Simulation summary

Compound & Space group & Functional & High-frequency edge of the phonon DOS [cm^-1] & Maximum ωLO(Γ) [cm^-1] & Average phonon frequency ⟨ω⟩ [cm^-1] & Debye temperature from the mean lattice vibrational frequency [K] & Width of the widest forbidden frequency range between phonon bands [cm^-1] & Zero-point energy [meV/atom] \\
\hline
CsCdAsO4 & #11 & r²SCAN & 872 & 872 & 311 & 596 & 239 & 57.8 \\
KTbS2 & #166 & r²SCAN+rVV10 & 302 & 302 & 172 & 330 & 0 & 32.0 \\